Simulation summary

r2SCAN ΔSCF on r2SCAN+rVV10 geometries predicts that a surface O atom (bonded to 2 Hf, and to Si of the adsorbate; 0.4 Å below the adsorbate-free surface's top heavy atom) beside reacted SiMe3Cl (split into C3H9Si (on O) and Cl (on Hf)) on clean amorphous HfO2 surface (adsorbed at a surface density of 0.84 × 10¹⁴ per cm²) (remark: its lab check passed, but had no case like this; one small patch, and a learned potential made the glass; other products may be lower) has an EB(O 1s) (adsorbate-free surface E_vac = 0, calibrated to one experimental line) of 536.25 eV, an EB(O 1s) − EB(substrate O 1s) of 0.65 eV, an initial-state contribution to the O 1s core-level shift relative to the substrate peak of 0.16 eV and a final-state contribution to the O 1s core-level shift relative to the substrate peak of 0.49 eV.
HSE06 ΔSCF on r2SCAN+rVV10 geometries predicts that a surface O atom (bonded to 4 Zn; 0.1 Å below the adsorbate-free surface's top heavy atom) beside reacted NF3 (split into FN (on O) and 2 × F (on Zn)) on clean (10-10) surface of wurtzite ZnO (adsorbed at a surface density of 0.75 × 10¹⁴ per cm²) (remark: its lab check passed, but had no case like this; other products may be lower) has an EB(O 1s) (adsorbate-free surface E_vac = 0, calibrated to one experimental line) of 534.94 eV and an EB(O 1s) − EB(substrate O 1s) of -0.43 eV.
PBEsol ΔSCF on r2SCAN+rVV10 geometries gives an O atom (in O4Ru; bonded to Ru, and to Si of the surface) of reacted RuO4 (turned into CH3O4Ru (with CH3 from the slab, on Si)) on α-cristobalite-type SiO2(101) with 4.9 CH3/nm² attached to surface silicon atoms (adsorbed at a surface density of 0.61 × 10¹⁴ per cm²) (remark: its lab check passed, but had no case like this; other products may be lower) an EB(O 1s) (adsorbate-free surface E_vac = 0, calibrated to one experimental line) of 536.59 eV and an EB(O 1s) − EB(substrate O 1s) of -0.21 eV.
HSE06 ΔSCF on r2SCAN+rVV10 geometries predicts that an O atom (in C9H21O3Ti; bonded to C and Ti) of the adsorbed product of the step O-H* + Ti(OiPr)4 → O-Ti(OiPr)3* + iPrOH on chlorinated α-Al2O3(0001) surface holding 5.1 bridging OH and 5.1 terminal Cl per nm² (adsorbed at a surface density of 0.73 × 10¹⁴ per cm²) (remark: its lab check passed, but had no case like this; the product may have lower forms) has an EB(O 1s) (adsorbate-free surface E_vac = 0, calibrated to one experimental line) of 538.51 eV and an EB(O 1s) − EB(substrate O 1s) of 0.44 eV.